Calculated properties

* Cr$_2$GaN MAX phase(10$\bar{1}$1) slab: r²SCAN surface energy 1.55 J/m²